First-principles data

| compound | symmetry | theory | result | measured |
|---|---|---|---|---|
| KNaAmF6 | P-1 | r²SCAN shifted to the HSE06 gap | refractive index at long wavelengths 1.56; electronic permittivity 2.44; refractive index at 589 nm 1.58; birefringence at long wavelengths 0.042; birefringence at 589 nm 0.048; Abbe number 28 | - |
| monoclinic RaC2O4·H2O | C2/m | r²SCAN shifted to the HSE06 gap | refractive index at long wavelengths 1.63; electronic permittivity 2.67; refractive index at 589 nm 1.65; birefringence at long wavelengths 0.252; birefringence at 589 nm 0.268; Abbe number 56 | - |
| CeAgNSe | P4/nmm | r²SCAN shifted to the HSE06 gap | refractive index at long wavelengths 3.27; electronic permittivity 10.7; refractive index at 589 nm 4.28; birefringence at long wavelengths 0.017; birefringence at 589 nm 0.340; onset of direct absorption at 1 per μm 1.65 eV | - |
| CeBr2Cl | Cmcm | r²SCAN+rVV10 shifted to the HSE06 gap | refractive index at long wavelengths 1.84; electronic permittivity 3.40; refractive index at 589 nm 1.87; birefringence at long wavelengths 0.086; birefringence at 589 nm 0.091; Abbe number 48 | - |
| MgZn2F6 | P-31m | r²SCAN shifted to the HSE06 gap | refractive index at long wavelengths 1.46; electronic permittivity 2.15; refractive index at 589 nm 1.47; birefringence at long wavelengths 0.021; birefringence at 589 nm 0.021; Abbe number 100 | - |
| monoclinic AgBi3S5 | C2/m | r²SCAN shifted to the HSE06 gap with spin–orbit coupling | refractive index at long wavelengths 3.83; electronic permittivity 14.7; refractive index at 589 nm 4.49; birefringence at long wavelengths 0.338; birefringence at 589 nm 0.991; onset of direct absorption at 1 per μm 0.79 eV | - |
| rhombohedral K4La3PrS8 | R-3m | r²SCAN+rVV10 shifted to the HSE06 gap | refractive index at long wavelengths 2.15; electronic permittivity 4.61; refractive index at 589 nm 2.25; birefringence at long wavelengths 0.118; birefringence at 589 nm 0.146; Abbe number 14 | - |
| tetragonal Ga2PoSe2 | I4_1md | r²SCAN shifted to the HSE06 gap with spin–orbit coupling | refractive index at long wavelengths 2.76; electronic permittivity 7.64; refractive index at 589 nm 3.28; birefringence at long wavelengths 0.023; birefringence at 589 nm 0.160; onset of direct absorption at 1 per μm 1.89 eV | - |
| Ba2MnO4 | Pnma | r²SCAN+U shifted to the HSE06 gap | refractive index at long wavelengths 2.00; electronic permittivity 3.99; refractive index at 589 nm 2.07; birefringence at long wavelengths 0.098; birefringence at 589 nm 0.118; onset of direct absorption at 1 per μm 2.41 eV | - |
| trigonal KNaNbBr6 | P-31c | r²SCAN+rVV10 shifted to the HSE06 gap | refractive index at long wavelengths 1.91; electronic permittivity 3.65; refractive index at 589 nm 1.88; birefringence at long wavelengths 0.043; birefringence at 589 nm 0.094; onset of direct absorption at 1 per μm 1.59 eV | - |
| hexagonal LiAcRuH6 | P-6m2 | r²SCAN shifted to the HSE06 gap | refractive index at long wavelengths 2.52; electronic permittivity 6.37; refractive index at 589 nm 2.63; birefringence at long wavelengths 0.245; birefringence at 589 nm 0.118; onset of direct absorption at 1 per μm 1.44 eV | - |
| rhombohedral Rb2Cu3PdF12 | R-3m | r²SCAN shifted to the HSE06 gap | refractive index at long wavelengths 1.72; electronic permittivity 2.97; refractive index at 589 nm 1.84; birefringence at long wavelengths 0.131; birefringence at 589 nm 0.229; Abbe number 6.1 | - |
| rhombohedral Ba2LaRuO6 | R-3 | r²SCAN shifted to the HSE06 gap | refractive index at long wavelengths 2.23; electronic permittivity 4.99; refractive index at 589 nm 2.35; birefringence at long wavelengths 0.027; birefringence at 589 nm 0.045; onset of direct absorption at 1 per μm 3.00 eV | - |
| trigonal ordered Rb0.5K1.5SeO4 | P-3m1 | r²SCAN shifted to the HSE06 gap | refractive index at long wavelengths 1.57; electronic permittivity 2.47; refractive index at 589 nm 1.58; birefringence at long wavelengths 0.021; birefringence at 589 nm 0.022; Abbe number 58 | - |
| tetragonal Rb4OI2 | I4/mmm | r²SCAN+rVV10 shifted to the HSE06 gap | refractive index at long wavelengths 1.70; electronic permittivity 2.89; refractive index at 589 nm 1.76; birefringence at long wavelengths 0.027; birefringence at 589 nm 0.024; onset of direct absorption at 1 per μm 2.62 eV | - |
| triclinic Lu4Hf3O12 | P-1 | r²SCAN shifted to the HSE06 gap | refractive index at long wavelengths 1.99; electronic permittivity 3.97; refractive index at 589 nm 2.02; birefringence at long wavelengths 0.037; birefringence at 589 nm 0.040; Abbe number 50 | - |
| monoclinic InPS4 | P2_1/c | r²SCAN+rVV10 shifted to the HSE06 gap | refractive index at long wavelengths 2.30; electronic permittivity 5.28; refractive index at 589 nm 2.40; birefringence at long wavelengths 0.152; birefringence at 589 nm 0.176; Abbe number 16 | InPS4 (I-4): refractive index = 2.5125 (at 508.6 nm, along c) |
| triclinic barium pyrosulfate (BaS2O7) | P-1 | r²SCAN shifted to the HSE06 gap | refractive index at long wavelengths 1.50; electronic permittivity 2.24; refractive index at 589 nm 1.51; birefringence at long wavelengths 0.014; birefringence at 589 nm 0.014; Abbe number 73 | - |
| monoclinic Ca2SiS8O28 | P2_1/c | r²SCAN shifted to the HSE06 gap | refractive index at long wavelengths 1.58; electronic permittivity 2.51; refractive index at 589 nm 1.60; birefringence at long wavelengths 0.004; birefringence at 589 nm 0.004; Abbe number 77 | - |
| cubic Cs4PbGe3Cl12 | Im-3m | r²SCAN shifted to the HSE06 gap with spin–orbit coupling | refractive index at long wavelengths 2.24; electronic permittivity 5.04; refractive index at 589 nm 2.44; onset of direct absorption at 1 per μm 1.27 eV; calculated onset above band gap 0.12 eV; onset of direct absorption at 10 per μm 2.29 eV | - |
| monoclinic ZnInCl3 | Cc | r²SCAN+rVV10 shifted to the HSE06 gap | refractive index at long wavelengths 1.92; electronic permittivity 3.69; refractive index at 589 nm 1.98; birefringence at long wavelengths 0.053; birefringence at 589 nm 0.057; Abbe number 20 | - |
| K3SiH7 | C2/m | r²SCAN shifted to the HSE06 gap | refractive index at long wavelengths 1.68; electronic permittivity 2.84; refractive index at 589 nm 1.72; birefringence at long wavelengths 0.013; birefringence at 589 nm 0.016; Abbe number 24 | - |
| RbKThCl6 | P-31c | r²SCAN+rVV10 shifted to the HSE06 gap | refractive index at long wavelengths 1.59; electronic permittivity 2.52; refractive index at 589 nm 1.60; birefringence at long wavelengths 0.015; birefringence at 589 nm 0.016; Abbe number 47 | - |
| CsPbGaF6 | P312 | r²SCAN shifted to the HSE06 gap with spin–orbit coupling | refractive index at long wavelengths 1.51; electronic permittivity 2.28; refractive index at 589 nm 1.53; birefringence at long wavelengths 0.033; birefringence at 589 nm 0.034; Abbe number 42 | - |